## Yb3InC (No. 221), Si_C defect, 1 in 7
PBEsol results
N(E) within ~0.4 eV of EF: 5.477 states/eV per atom

## chromium selenide bromide (CrSeBr) (No. 156), atomically thin sheet, 2 layers
LDA results
remark: doubtful
electron affinity: 4.36 eV

## SrZn2P2 (No. 164), Al_Zn defect, 1 in 12
r2SCAN results
a-axis length: 4.094 Å
lattice constant c: 7.084 Å
average bond length at the dopant site (4 nearest neighbors): 2.410 Å
volume change per atom: 0.258 %

## tin sesquioxide (Sn2O3), Bi_Sn defect (6-fold site) in a sheet, 1 in 12
MS-PBEl results
remark: doubtful
valence band maximum below the vacuum level: 5.58 eV

## BaNi2Si (No. 59), (100)-oriented surface, 4.0 Å film
MACE-MPA-0 (machine-learned potential) results
surface energy: 1.01 J/m^2

## ScPdSi (No. 157)
HSE06 results
N(E) within ~0.4 eV of EF: 0.399 states/eV per atom

## MgHf2S4 (C2/m)
r2SCAN results
V/N: 19.7 Å³/atom

## Cd4ZnS5 (No. 82), Br_S defect (next to 4 Cd), 1 in 15
LAK results
remark: doubtful: it includes the strain energy of another functional's geometry
substitutional energy: 1.07 eV